Within DFT (r2SCAN), Cs2Bi2Ga2O7 (cesium bismuth gallium oxide) (space group P-3m1) is found to have a nearest-neighbour Ga–O distance of 1.81 angstrom, a nearest-neighbour Bi–O distance of 2.06 angstrom and a nearest-neighbour Cs–O distance of 3.19 angstrom.

Lu2Mn12P7 (space group P-6) was studied in DFT (r2SCAN), where its nearest-neighbour Mn–P distance equals 2.30 angstrom and its nearest-neighbour Lu–P distance equals 2.83 angstrom.

Within DFT (r2SCAN), Y2O3 (yttrium oxide) (space group P21/m) is found to have a nearest-neighbour Y–O distance of 2.19 angstrom.

Within DFT (r2SCAN), Ca2Au2GaAl3 intermetallic (space group Cm) is found to have a nearest-neighbour Au–Al distance of 2.61 angstrom, a nearest-neighbour Ga–Al distance of 2.71 angstrom and a nearest-neighbour Ca–Au distance of 2.95 angstrom.

Cs2NiCl6 (cesium nickel chloride) (space group Fm-3m) was studied in r2SCAN+U+rVV10, where its nearest-neighbour Ni–Cl distance equals 2.24 angstrom and its nearest-neighbour Cs–Cl distance equals 3.56 angstrom.

Within DFT (r2SCAN), Ti2Ni2GaBi intermetallic (space group I-42d) is found to have a nearest-neighbour Ti–Ni distance of 2.42 angstrom, a nearest-neighbour Ni–Ga distance of 2.48 angstrom and a nearest-neighbour Ni–Bi distance of 2.59 angstrom.

Sc3Nb intermetallic (space group I4/mmm) was studied in DFT (r2SCAN), where its nearest-neighbour Sc–Nb distance equals 3.15 angstrom and its minimum Sc–Sc interatomic distance equals 3.15 angstrom.

Within DFT (r2SCAN), Cu2C2N3H2Cl2 (space group Imma) is found to have a nearest-neighbour C–H distance of 1.08 angstrom, a nearest-neighbour C–N distance of 1.32 angstrom, a nearest-neighbour Cu–N distance of 1.92 angstrom and a nearest-neighbour Cu–Cl distance of 2.23 angstrom.

Co2NbSn intermetallic (space group Fm-3m) was studied in DFT (r2SCAN), where its nearest-neighbour Co–Nb distance equals 2.67 angstrom and its nearest-neighbour Co–Sn distance equals 2.67 angstrom.

Ba2CeUO6 (space group C2/m) was studied in r2SCAN+U, where its nearest-neighbour U–O distance equals 2.16 angstrom, its nearest-neighbour Ce–O distance equals 2.37 angstrom and its nearest-neighbour Ba–O distance equals 2.67 angstrom.

CaRh3Cu2 intermetallic (space group P6/mmm) was studied in DFT (r2SCAN), where its nearest-neighbour Rh–Cu distance equals 2.54 angstrom and its nearest-neighbour Ca–Cu distance equals 3.01 angstrom.

La2Ir5Cu5 intermetallic (space group Pmmm) was studied in DFT (r2SCAN), where its minimum Cu–Cu interatomic distance equals 2.53 angstrom, its nearest-neighbour Ir–Cu distance equals 2.54 angstrom and its nearest-neighbour La–Cu distance equals 3.00 angstrom.

Within r2SCAN+rVV10, C7H7ClN2 (space group Cc) is found to have a nearest-neighbour H–N distance of 1.04 angstrom, a nearest-neighbour C–H distance of 1.08 angstrom, a nearest-neighbour C–N distance of 1.16 angstrom, a minimum C–C interatomic distance of 1.38 angstrom and a nearest-neighbour H–Cl distance of 2.01 angstrom.

Mn5Si4O14 (space group P-1) was studied in r2SCAN+U, where its nearest-neighbour Si–O distance equals 1.61 angstrom and its nearest-neighbour Mn–O distance equals 1.88 angstrom.

Sc3RuRh2Ga3 intermetallic (space group P-62m) was studied in DFT (r2SCAN), where its nearest-neighbour Ru–Ga distance equals 2.58 angstrom, its nearest-neighbour Rh–Ga distance equals 2.66 angstrom and its nearest-neighbour Sc–Rh distance equals 2.77 angstrom.

Within DFT (r2SCAN), CaAgAu2Zn2 intermetallic (space group P-3m1) is found to have a nearest-neighbour Au–Zn distance of 2.59 angstrom, a nearest-neighbour Ag–Zn distance of 2.87 angstrom and a nearest-neighbour Ca–Au distance of 3.17 angstrom.

Within r2SCAN+rVV10, BaPtS6 (barium platinum sulfide) (space group P-1) is found to have a minimum S–S interatomic distance of 2.04 angstrom, a nearest-neighbour Pt–S distance of 2.34 angstrom and a nearest-neighbour Ba–S distance of 3.11 angstrom.

Within DFT (r2SCAN), Mg2AgAu9 intermetallic (space group P4/mmm) is found to have a nearest-neighbour Mg–Au distance of 2.87 angstrom, a minimum Au–Au interatomic distance of 2.89 angstrom and a nearest-neighbour Ag–Au distance of 2.90 angstrom.

Within r2SCAN+rVV10, RbLiSnSb2 (space group I-4m2) is found to have a nearest-neighbour Li–Sb distance of 2.88 angstrom, a nearest-neighbour Sn–Sb distance of 2.88 angstrom and a nearest-neighbour Rb–Sb distance of 3.80 angstrom.

Within r2SCAN+U, CdZnCo2F8 (cadmium zinc cobalt fluoride) (space group Cmmm) is found to have a nearest-neighbour Co–F distance of 2.02 angstrom, a nearest-neighbour Zn–F distance of 2.03 angstrom and a nearest-neighbour Cd–F distance of 2.18 angstrom.

MgScS2 (space group R-3m) was studied in DFT (r2SCAN), where its nearest-neighbour Mg–S distance equals 2.58 angstrom and its nearest-neighbour Sc–S distance equals 2.63 angstrom.

Within DFT (r2SCAN), TaMnIrPt intermetallic (space group Pmmm) is found to have a nearest-neighbour Mn–Pt distance of 2.72 angstrom and a nearest-neighbour Ta–Ir distance of 2.72 angstrom.

Within DFT (r2SCAN), HfMo2Ga2 intermetallic (space group P4/mbm) is found to have a minimum Ga–Ga interatomic distance of 2.43 angstrom, a nearest-neighbour Mo–Ga distance of 2.60 angstrom and a nearest-neighbour Hf–Ga distance of 2.72 angstrom.

Y2Al2GeSi (space group Amm2) was studied in DFT (r2SCAN), where its nearest-neighbour Al–Si distance equals 2.66 angstrom, its nearest-neighbour Al–Ge distance equals 2.71 angstrom, its nearest-neighbour Y–Si distance equals 2.93 angstrom and its nearest-neighbour Y–Ge distance equals 2.94 angstrom.